1. In<sub>15</sub>S<sub>48</sub>SbSc<sub>16</sub> [P1]: HSE06+D3 net moment 0.0 μB per atom
2. CdNiZr [P-62m]: DFT (r2SCAN) net moment 0.0 μB per atom
3. Ag12Zn12In11IrSe36 [P1]: r2SCAN+rVV10 net moment 0.0 μB per atom
4. Au<sub>2</sub>GeHgS<sub>3</sub>Se [Cm]: DFT (r2SCAN) net moment 0.0 μB per atom
5. Zr<sub>3</sub>C<sub>2</sub>H [P-3m1]: DFT-LDA net moment 0.0 μB per atom
6. BiTi<sub>5</sub> [P2<sub>1</sub>/m]: r2SCAN+rVV10 (remark: the magnetic order is undecided) net moment 0.3 μB per atom
7. AgCuGeTe<sub>4</sub>Zn [I-4]: hybrid DFT (HSE06) net moment 0.0 μB per atom
8. Ni<sub>2</sub>U [P6<sub>3</sub>/mmc]: DFT (r2SCAN) (remark: the magnetic order is undecided) net moment 0.0 μB per atom [experiment: saturation moment per atom = 0.04 μB]
9. Au<sub>2</sub>Bi<sub>2</sub>Tl [P4/nmm]: r2SCAN+rVV10 net moment 0.0 μB per atom
10. CaO<sub>8</sub>Te<sub>3</sub> [C2/c]: DFT (r2SCAN) net moment 0.0 μB per atom
11. zircon GeO<sub>4</sub>Th: DFT (r2SCAN) net moment 0.0 μB per atom
12. Cr<sub>2</sub>SiV [P4<sub>2</sub>/mmc]: DFT (r2SCAN) net moment 0.0 μB per atom